Simulation summary

| formula | symmetry | system | functional | magnetic moment of the zirconium atom on the lattice site closest to the fault [μ_B] |
|---|---|---|---|---|
| cubic Al3Sc | Pm-3m | Zr substituting for Al at the (111) coherent twin boundary | r2SCAN meta-GGA | 0.63 |